1. AcB2C (space group R-3m), (0001) surface: r2SCAN surface energy 1.3 J/m2
2. (010) Ra2P2S6 surface (space group No. 14): r2SCAN surface energy 0.3 J/m2
3. BaSnN2 (space group R-3m), (11-26) surface: r2SCAN (remark: may be polar) surface energy 0.4 J/m2
4. (331) YSi surface (space group No. 225): r²SCAN+rVV10 surface energy 0.8 J/m2
5. Pb3CuRu4O14 (space group R-3m), (11-20) surface: r2SCAN surface energy 1.1 J/m2
6. (001) La2PtSb2 surface (space group No. 122): r²SCAN+rVV10 surface energy 0.9 J/m2
7. (011) Gd16Si8O37 surface (space group No. 1): r2SCAN surface energy 0.9 J/m2
8. (101) CaSn surface (space group No. 63): r2SCAN surface energy 0.6 J/m2
9. (100) monoclinic As2Te3 surface: r²SCAN+rVV10 surface energy 0.2 J/m2
10. (20-21) Ni3Ga2Al surface (space group No. 187), nonmagnetic calculation: r2SCAN surface energy 1.8 J/m2
11. MgMo3N4 (space group P63mc), (30-31) surface: PBEsol surface energy 2.3 J/m2
12. (001) NaCdAlP2 surface (space group No. 10): r2SCAN surface energy 0.5 J/m2
13. (210) Lu3Ru4Ge13 surface (space group No. 223): r2SCAN surface energy 1.1 J/m2
14. (021) Ba5NiPd3Zn surface (space group No. 36), nonmagnetic calculation: r2SCAN surface energy 0.4 J/m2
15. Hf3TeS (space group P4/nmm), (001) surface: r²SCAN+D4 surface energy 0.2 J/m2
16. Hf3Zr9O4 (space group R32), (11-20) surface: r2SCAN surface energy 1.9 J/m2